First-principles data

Task: estimate the DFT-PBEsol result for As substituting for Ge (site 6 of 6) in Sn2Ge3 (Cm) (1 in 18).
Answer: substitution energy 0.31 eV

Task: estimate the DFT (LDA) result for Sb_Te (next to 3 Mo) in ordered W₀.₅Mo₀.₅Te₂ (#187) (substituted fraction x = 1/16) (remark: doubtful: it includes the strain energy of another functional's geometry).
Answer: substitution energy 0.98 eV

Q: What does DFT (LDA) give for N_O (site 2 of 3) in ε-MoO₃ (substituted fraction x = 1/24) (remark: doubtful: it includes the strain energy of another functional's geometry)?
A: The substitution energy is 4.25 eV.

Q: What does DFT-PBEsol give for Co_Ni (4-fold site) in LaNi₂As₂ (#67) (substituted fraction x = 1/12)?
A: The substitution energy is 0.39 eV.

Q: What does DFT-PBEsol give for Zr substituting for Na in NaCuAs (P63/mmc) (1 in 8) (remark: doubtful: it includes the strain energy of another functional's geometry)?
A: The substitution energy is -2.06 eV.

Q: What does DFT (LDA) give for Cd_Sn in AgCu₂Sn (#187) (substituted fraction x = 1/8) (remark: doubtful: it includes the strain energy of another functional's geometry)?
A: The substitution energy is 0.34 eV.

Task: estimate the PBE+D3(BJ) result for vanadium at the Sn position in WSnSe₄ (#187) (substituted fraction x = 1/4).
Answer: substitution energy -1.96 eV

Q: What does DFT (r2SCAN) give for N_O in delafossite AgGaO₂ (#166) (substituted fraction x = 1/14)?
A: The substitution energy is 4.54 eV.

Task: estimate the DFT-PBEsol result for Cl substituting for Se in zinc-blende BeSe (F-43m) (1 in 27).
Answer: substitution energy 1.57 eV

Q: What does DFT-PBEsol give for As_P in LiFeP (#129) (substituted fraction x = 1/8) (remark: doubtful: it includes the strain energy of another functional's geometry)?
A: The substitution energy is 0.72 eV.

Q: What does DFT (LDA) give for Mg_Al in ordered AlSb₀.₅As₀.₂₅P₀.₂₅ (#111) (substituted fraction x = 1/16) (remark: doubtful: it includes the strain energy of another functional's geometry)?
A: The substitution energy is 0.37 eV.

Q: What does rev-vdW-DF2 give for N_S (next to 3 Cr) in WCrS₂Se₂ (#156) (substituted fraction x = 1/8)?
A: The substitution energy is 1.70 eV.

Task: estimate the WC result for S_N in Al₆C₃N₂ (#166) (substituted fraction x = 1/6) (remark: doubtful: it includes the strain energy of another functional's geometry).
Answer: substitution energy 1.79 eV

Q: What does PET-OMat-S+D3(BJ) (machine-learned potential) give for C_P in Ga₃PAs₂ (#156) (substituted fraction x = 1/4)?
A: The substitution energy is 2.56 eV.

Task: estimate the rev-vdW-DF2 result for Ag_Fe in CdI2-type FeI₂ (substituted fraction x = 1/8).
Answer: substitution energy -0.25 eV

Q: What does r2SCAN+rVV10 give for I_Se in ordered SnS₁.₂₅Se₀.₅Te₀.₂₅ (#8) (substituted fraction x = 1/4) (remark: doubtful: it includes the strain energy of another functional's geometry)?
A: The substitution energy is -0.03 eV.

Task: estimate the PBEsol+D3 result for Te_Br (site 2 of 2) in SbBr₃ (#12) (substituted fraction x = 1/24) (remark: doubtful: it includes the strain energy of another functional's geometry).
Answer: substitution energy 2.32 eV

Q: What does DFT (r2SCAN) give for Ag_Cd in Li₂AuCd (#225) (substituted fraction x = 1/8)?
A: The substitution energy is 0.18 eV.

Task: estimate the optB88-vdW result for Sc substituting for Mo (site 2 of 3) in WMo3S8 (Pmm2) (1 in 6).
Answer: substitution energy 0.25 eV

Q: What does DFT (LDA) give for Cd_Al (site 2 of 4) in ordered AlSe₀.₇₅S₀.₂₅ (#156) (+3% (0001) epitaxial strain, dopant fraction 1/16) (remark: doubtful: it includes the strain energy of another functional's geometry)?
A: The substitution energy is 1.24 eV.

Q: What does PET-OMat-S (machine-learned potential) give for In substituting for Sn in Cu2ZnSnSe4 (I-42m) (1 in 4)?
A: The substitution energy is -0.40 eV.

Task: estimate the PET-OMat-S (machine-learned potential) result for Cu_Ti (site 1 of 2) in ordered Hf₀.₂₅Zr₀.₂₅Ti₀.₅S₂ (#6) (substituted fraction x = 1/4).
Answer: substitution energy 4.76 eV

Q: What does DFT-PBEsol give for Sn substituting for Ti in CuTi2S4 (I41/amd) (1 in 8)?
A: The substitution energy is 2.81 eV.

Task: estimate the PET-OMAD-S (machine-learned potential) result for As_Se in BiSbSeTe₂ (#160) (substituted fraction x = 1/7) (remark: doubtful: it includes the strain energy of another functional's geometry).
Answer: substitution energy 0.99 eV

Q: What does DFT-PBEsol give for Cd substituting for Al in PtCuAl4 (I422) (1 in 16) (remark: doubtful: it includes the strain energy of another functional's geometry)?
A: The substitution energy is 0.65 eV.

Task: estimate the PET-OMat-S (machine-learned potential) result for Mn_Si in ordered Ge₀.₈₇₅Si₀.₁₂₅ (#156) (substituted fraction x = 1/4).
Answer: substitution energy 1.61 eV

Task: estimate the PET-MAD-S 1.6 (machine-learned potential) result for B_C (next to 4 Si) in NbSi₄C₅ (#8) (substituted fraction x = 1/25).
Answer: substitution energy 1.25 eV

Task: estimate the PET-OMAD-S (machine-learned potential) result for Ge substituting for Al in NaAlSi (P4/nmm) (1 in 8).
Answer: substitution energy 0.61 eV

Q: What does DFT-PBE give for In_Zn in ZnGa₂Se₄ (#82) (+3% (001) epitaxial strain, dopant fraction 1/5) (remark: doubtful)?
A: The substitution energy is 0.89 eV.

Task: estimate the DFT-PBEsol result for Nb_Ti in TiSi₂O₆ (#5) (substituted fraction x = 1/4).
Answer: substitution energy 2.76 eV

Task: estimate the PBE+D3(BJ) result for Cl_Se in 1T-PtSe₂ (#164) (substituted fraction x = 1/18).
Answer: substitution energy 0.46 eV

Task: estimate the DFT (LDA) result for P_C (next to 3 Nb and 1 Si) in NbSiC₂ (#160) (substituted fraction x = 1/14) (remark: doubtful: it includes the strain energy of another functional's geometry).
Answer: substitution energy 0.13 eV